## monoclinic TaLaBa2O6 in C2/m
DFT (PBEsol) results
Θ_D (elastic): 330.6 K

## tetragonal Cu2LuLaO2S2 in P4mm
PBEsol+U results
Θ_D (elastic): 259.9 K

## tetragonal TlRb4F5 in I4
DFT (PBEsol) results
Θ_D (elastic): 198.3 K

## tetragonal Ag4NaI5 in I4/mmm
GFN1-xTB (tight binding) results
Θ_D (elastic): 177.1 K

## rhombohedral Al5P4Sb in R3m
DFT (PBEsol) results
Θ_D (elastic): 431.3 K

## rhombohedral Au2MgBa in R-3m
AM05 results
Θ_D (elastic): 193.0 K

## monoclinic CdZn2MgTe4 in Pm
revPBE0 results
Θ_D (elastic): 198.5 K

## orthorhombic Ga5InSr4Si2 in Imm2
DFT (PBEsol) results
Θ_D (elastic): 299.5 K

## rhombohedral MgCaSe2 in R3m
DFT (PBEsol) results
Θ_D (elastic): 330.0 K

## rhombohedral AuSr2As in R3m
DFT-LDA results
Θ_D (elastic): 174.6 K

## Zr2TiCu in P4/mmm
DFT (r2SCAN) results
Θ_D (elastic): 338.3 K

## orthorhombic BeMg3SeTe3 in Pmm2
DFT (PBEsol) results
Θ_D (elastic): 220.9 K

## orthorhombic AgAuTi4 in Cmmm
DFT (PBEsol) results
Θ_D (elastic): 322.9 K

## tetragonal Ru2TaMg in P4/mmm
DFT (PBEsol) results
Θ_D (elastic): 388.2 K

## orthorhombic Cu2TlCsCl4 in I222
DFT (PBEsol) results
Θ_D (elastic): 88.85 K

## K2AcSbTe4 in P2/m
DFT (PBEsol) results
Θ_D (elastic): 165.4 K

## tetragonal AlAuSe2 in P42/m
vdW-DF2 results
Θ_D (elastic): 114.7 K

## orthorhombic Ge7C3 in Imm2
PET-MAD-S 1.6 (machine-learned potential) results
Θ_D (elastic): 456.4 K

## orthorhombic Bi2La3Te in Immm
DFT (PBEsol) results
Θ_D (elastic): 198.1 K

## tetragonal Ga2SiSe in I-42d
DFT (PBEsol) results
Θ_D (elastic): 319.6 K

## CuGa3P2S2 in P-4m2
SG4 results
Θ_D (elastic): 387.9 K

## monoclinic NbScO4 in C2/c
optPBE-vdW results
Θ_D (elastic): 489.6 K

## cubic AgPdYMg in F-43m
DFT (PBEsol) results
Θ_D (elastic): 214.4 K

## MgGeP2O8 in C2/m
DFT (PBEsol) results
Θ_D (elastic): 656.6 K

## orthorhombic InAuPd in Imma
hybrid DFT (HSE06) results
Θ_D (elastic): 224.8 K

## hexagonal Zr3Mg in P-6m2
DFT (PBEsol) results
Θ_D (elastic): 248.6 K

## rhombohedral GeSi3C3Sn in R3m
DFT (PBEsol) results
Θ_D (elastic): 552.3 K

## trigonal Pb3SnHg4S4 in P3m1
DFT (PBEsol) results
Θ_D (elastic): 130.5 K

## monoclinic Sn2Cu2Ba in C2/m
DFT (PBEsol) results
Θ_D (elastic): 241.5 K

## CsAuH2 in R-3m
DFT (PBEsol) results
remark: doubtful: it relaxed to a cell whose proportions differ from the given one's by over 8%
Θ_D (elastic): 61.51 K

## tetragonal In2TeSe in P4mm
optB88-vdW results
Θ_D (elastic): 159.7 K

## orthorhombic BiLiRb2 in Cmcm
DFT (PBEsol) results
Θ_D (elastic): 124.3 K